First-principles data

AlB3N4 (space group P-43m), uniaxial strain ε = +4.5% along [111]; GGA-PBE; cell length a: 3.883 angstrom; mass per unit volume: 3.280 g/cm3; average distance from each atom to its closest neighbor: 1.638 angstrom; shortest Al–X distance (X in the first shell): 1.795 angstrom; longest Al–neighbour distance in the first coordination sphere: 1.827 angstrom; mean ε_trans: -0.598 %
MoReS3Se (space group Pm); PBE+D3(BJ); cell length a: 5.486 angstrom; b-axis lattice constant: 3.135 angstrom; c: 12.30 angstrom; mass per unit volume: 7.181 g/cm3; average distance from each atom to its closest neighbor: 2.408 angstrom; β (conventional cell): 90.55 °
LiNaNbO6Ta (space group R3); GGA-PBE; cell length a: 5.401 angstrom; c: 13.95 angstrom; mass per unit volume: 5.651 g/cm3; average distance from each atom to its closest neighbor: 1.976 angstrom
SnGeSb4Te8, sheet, +2% uniaxial strain along a shortest lattice vector; GGA-PBE; cell length a: 4.409 angstrom; b-axis lattice constant: 7.474 angstrom; average distance from each atom to its closest neighbor: 3.024 angstrom; distance between the outermost atomic planes: 10.94 angstrom; shortest Sb–X distance (X in the first shell): 2.980 angstrom; longest Sb–neighbour distance in the first coordination sphere: 3.261 angstrom
NbO8Ti3 (space group P2/m), (010) plane strained biaxially by +1%; GGA-PBEsol; cell length a: 4.704 angstrom; b-axis lattice constant: 2.933 angstrom; c: 9.415 angstrom; mass per unit volume: 4.660 g/cm3; average distance from each atom to its closest neighbor: 1.968 angstrom; shortest Ti–X distance (X in the first shell): 1.931 angstrom
TiHfCN (space group R3m), +1.5% uniaxial strain along [0001]; GGA-PBEsol; cell length a: 3.116 angstrom; c: 15.48 angstrom; mass per unit volume: 9.663 g/cm3; average distance from each atom to its closest neighbor: 2.192 angstrom; shortest Hf–X distance (X in the first shell): 2.248 angstrom; longest Hf–neighbour distance in the first coordination sphere: 2.249 angstrom
Ba2O9SrTi3 (space group Cmmm), (001) plane strained biaxially by -1%; r²SCAN; cell length a: 5.562 angstrom; b-axis lattice constant: 16.67 angstrom; c: 3.997 angstrom; mass per unit volume: 5.824 g/cm3; average distance from each atom to its closest neighbor: 2.128 angstrom; shortest Ba–X distance (X in the first shell): 2.780 angstrom
Mn2FeCo3Ni6 (space group Pmm2); GGA-PBE; cell length a: 3.547 angstrom; b-axis lattice constant: 3.549 angstrom; c: 10.71 angstrom; mass per unit volume: 8.559 g/cm3; average distance from each atom to its closest neighbor: 2.500 angstrom; shortest Mn–X distance (X in the first shell): 2.491 angstrom
HfTiPtSe6 (space group P3m1), +3% biaxial strain in the (0001) plane; PBE+D3(BJ); cell length a: 3.770 angstrom; c: 16.58 angstrom; mass per unit volume: 7.284 g/cm3; average distance from each atom to its closest neighbor: 2.603 angstrom; shortest Pt–X distance (X in the first shell): 2.523 angstrom; longest Pt–neighbour distance in the first coordination sphere: 2.525 angstrom
S3Se7Sn5 (space group P3m1), (0001) plane strained biaxially by -1.5%; r2SCAN+D3(BJ); cell length a: 3.720 angstrom; c: 31.05 angstrom; mass per unit volume: 5.545 g/cm3; average distance from each atom to its closest neighbor: 2.645 angstrom; shortest S–X distance (X in the first shell): 2.589 angstrom; longest S–neighbour distance in the first coordination sphere: 2.591 angstrom
Pt2S7SeSn2 (space group Cm), uniaxial strain ε = -3% along [100]; r2SCAN+D3(BJ); cell length a: 12.78 angstrom; b-axis lattice constant: 3.627 angstrom; c: 12.46 angstrom; mass per unit volume: 6.010 g/cm3; average distance from each atom to its closest neighbor: 2.453 angstrom; shortest Pt–X distance (X in the first shell): 2.381 angstrom
CdZnSnO4 (space group Pmc21), at 4 GPa; GGA-PBE; cell length a: 3.160 angstrom; b-axis lattice constant: 5.362 angstrom; c: 9.961 angstrom; mass per unit volume: 7.093 g/cm3; average distance from each atom to its closest neighbor: 2.083 angstrom
Pb2S3Se3Sn4 (space group P2/m), (001) plane strained biaxially by -1.6%; GGA-PBEsol; cell length a: 7.121 angstrom; b-axis lattice constant: 4.109 angstrom; c: 10.39 angstrom; mass per unit volume: 6.674 g/cm3; average distance from each atom to its closest neighbor: 2.922 angstrom; shortest Sn–X distance (X in the first shell): 2.903 angstrom
CdLi2Mn3O8 (space group R-3m), (11-20) plane strained biaxially by -3%; GGA-PBE; cell length a: 5.687 angstrom; c: 16.07 angstrom; mass per unit volume: 4.539 g/cm3; average distance from each atom to its closest neighbor: 1.906 angstrom; shortest O–X distance (X in the first shell): 1.850 angstrom; longest O–neighbour distance in the first coordination sphere: 1.960 angstrom
lithium bismuthate (space group R-3c); r²SCAN; cell length a: 5.371 angstrom; c: 14.25 angstrom; mass per unit volume: 7.390 g/cm3; average distance from each atom to its closest neighbor: 1.945 angstrom; shortest Li–X distance (X in the first shell): 1.906 angstrom; longest Li–neighbour distance in the first coordination sphere: 1.906 angstrom
aluminum orthoniobate (space group P-4m2), pressure: 4 GPa; GGA-PBE; cell length a: 3.384 angstrom; c: 5.145 angstrom; mass per unit volume: 5.182 g/cm3; average distance from each atom to its closest neighbor: 1.903 angstrom; shortest Al–X distance (X in the first shell): 1.902 angstrom; longest Al–neighbour distance in the first coordination sphere: 1.902 angstrom